Calculated properties

* Pt3PdNi4 (P4mm): DFT-LDA formation energy from the elements -0.03 eV per atom
* Co3Ge2S2 (R-3m): MACE-MPA-0 (machine-learned potential) formation energy from the elements -0.26 eV per atom